Computed values

crystal & space group & system & method & E_vac − E_CBM [eV] \\
\hline
MgZnTe2(11-20) slab & R3m & 8.8 Å thin film & HSE06@PBE & 3.09 \\
HfTiO4(0 1 0) slab & P21212 & 10.2 Å thin film & revPBE & 3.54 \\